Simulation summary

Compound	Symmetry	Method	Real part ε1 of the complex permittivity for 633 nm light	ε2 at 633 nm
Sr2TmReO6	Fm-3m	r²SCAN	3.5	0.06
Ga₅Ge	No. 65	r²SCAN	-57	29
Sn₂Au₃Ag	No. 63	r²SCAN	-14	20
ZnAuHf₄N₂	No. 187	r²SCAN	-2.0	18
ZnCuCa₄	No. 123	r²SCAN	-11	6.9
GaZnScGe	No. 47	r²SCAN	-12	29
Sn₄Ga₄Sr₃	No. 71	r²SCAN	7.4	21
BaMgAgSb2	I-4m2	r2SCAN+rVV10	7.6	8.2
Pd₇O₈	No. 200	r²SCAN	8.5	17
Rh₅Ru	No. 65	r²SCAN	-39	38
MgAu5Ge	P4/mmm	r²SCAN	-15	11
ZnPdZr	No. 194	r²SCAN	-1.6	24
Ag₉PtPd₂	No. 123	r²SCAN	-10	12
GaRh₃Hf₂	No. 164	r²SCAN	4.9	10
Ca2RhZn2	Immm	r²SCAN	-4.2	15
Ga₃Zn₈Ba₃	No. 12	r²SCAN	-1.3	23
Y2CuAg	Fm-3m	r²SCAN	-3.2	6.0
Al₅AuPtCa	No. 44	r²SCAN	1.8	23
AlCrRu₂	No. 123	r²SCAN	7.7	46
Sn₂GaRh₅	No. 55	r²SCAN	-5.2	27
Ga₂MgSc₃	No. 164	r²SCAN	0.45	26
CuPdIrTi	No. 216	r²SCAN	2.8	21
MgAg6Ga4	P-6m2	r²SCAN	-14	13
Sc2Au3	I4/mmm	r²SCAN	6.3	15